Calculations on Ag2Cu2PF (P4mm) (pressurized to 20 GPa) with PBE+rVV10L yield a mean density of states in a window of roughly ±0.2 eV centred on EF of 0.249 states/eV per atom.
With LDA, we obtain for RhCu3 (Cmmm) a mean density of states in a window of roughly ±0.2 eV centred on EF of 0.717 states/eV per atom and an average Fermi velocity of 3.913 10⁵ m/s.
In experiments on unstrained TiFeO3 (ilmenite, R-3), the ordered moment is 4 μB (for Fe). Calculations on ilmenite TiFeO3 (+1% equibiaxial strain in (0001)) with PBE yield a mean density of states in a window of roughly ±0.2 eV centred on EF of 0.424 states/eV per atom, an electron spin polarization in an energy window around EF of -100 %, a largest on-site spin moment of 3.533 μ_B, a strain energy of 1.870 meV per atom and a mean in-plane stress (negative in compression) of 3.322 GPa.
With PBEsol, we obtain for NbTiO4 (P4/mmm) (-0.8% axial strain in the [001] direction) a mean density of states in a window of roughly ±0.2 eV centred on EF of 0.616 states/eV per atom, an electron spin polarization in an energy window around EF of 90.94 %, a largest on-site spin moment of 0.374 μ_B, a strain energy of 1.047 meV per atom and a uniaxial stress σ (positive in tension) of -4.245 GPa.
Calculations on HfZrN2 (P-6m2) (-1.6% biaxial strain in the (0001) plane) with PBE yield a mean density of states in a window of roughly ±0.2 eV centred on EF of 0.265 states/eV per atom.
With SCAN, we obtain for Li3Al2 (R-3m) a mean density of states in a window of roughly ±0.2 eV centred on EF of 0.186 states/eV per atom.
Calculations on SnGe4 (I-4m2) with SCAN yield a mean density of states in a window of roughly ±0.2 eV centred on EF of 0.051 states/eV per atom.
With WC, we obtain for CuO (P42/mmc) ([110]–[001] shear strain: +4.5%) a mean density of states in a window of roughly ±0.2 eV centred on EF of 0.557 states/eV per atom, an average Fermi velocity of 2.967 10⁵ m/s, a strain energy of 0.618 meV per atom and a tangential stress of 0.427 GPa.